First-principles data

monoclinic Ag₂F₆InK [P2₁/c, No. 14] | HSE06 | theoretical minimum direct band gap 3.74 eV | theoretical energy gap including spin-orbit interaction 3.58 eV
Mg6Bi2AsN [Fm-3m] | r2SCAN | theoretical minimum direct band gap 0.70 eV | theoretical energy gap including spin-orbit interaction 0.34 eV
Na8ZrP4 [Fd-3m] | HSE06 | theoretical minimum direct band gap 2.12 eV | theoretical energy gap including spin-orbit interaction 2.11 eV
Gd2PoS2 [P-3m1] | HSE06 | theoretical minimum direct band gap 2.51 eV | theoretical energy gap including spin-orbit interaction 1.62 eV
SrMgHgF6 [P-31c] | HSE06 | theoretical minimum direct band gap 5.16 eV | theoretical energy gap including spin-orbit interaction 5.01 eV | theoretical direct band gap with SOC 5.01 eV
trigonal BaO₆OsPb [P312, No. 149] | HSE06 | theoretical minimum direct band gap 1.36 eV | theoretical energy gap including spin-orbit interaction 0.94 eV | theoretical direct band gap with SOC 1.02 eV
triclinic MnO₈Os₂ [P1̄, No. 2] | r²SCAN+rVV10 | theoretical minimum direct band gap 0.13 eV | theoretical energy gap including spin-orbit interaction 0.16 eV
BaBiO2(NO3) [Cm] | HSE06 | theoretical minimum direct band gap 3.52 eV | theoretical energy gap including spin-orbit interaction 3.36 eV | theoretical direct band gap with SOC 3.51 eV
BeSnN2 [I-42d] | r2SCAN | theoretical minimum direct band gap 1.71 eV | theoretical energy gap including spin-orbit interaction 1.71 eV
monoclinic Br₈Cd₂Tc [C2/m, No. 12] | HSE06 | theoretical minimum direct band gap 2.40 eV
CsPtS2 [Cmcm] | HSE06 | theoretical minimum direct band gap 0.82 eV
monoclinic C₁₂H₁₆Br₂ [P2₁/c, No. 14] | HSE06 | theoretical minimum direct band gap 3.95 eV | theoretical energy gap including spin-orbit interaction 3.59 eV